[EAM (force field)] monoclinic Fe₃Co₆Ni₄Pd₂ in Cm, monoclinic (remark: doubtful): E_mix (ref. FeCo₂Ni₂ and FeCo₂Pd₂, both R3m) = 11.38 meV per atom